First-principles data

MoTc2Ge in P42/mmc / r²SCAN / density 10.45 g/cm³ / energy above competing phases 103 meV/atom / cohesive energy 5.51 eV/atom / states at Fermi level 0.91 per eV per atom
sodium lutetium fluoride in P3, no. 143 / r²SCAN / density 6.56 g/cm³ / energy above competing phases -41 meV/atom / cohesive energy 5.44 eV/atom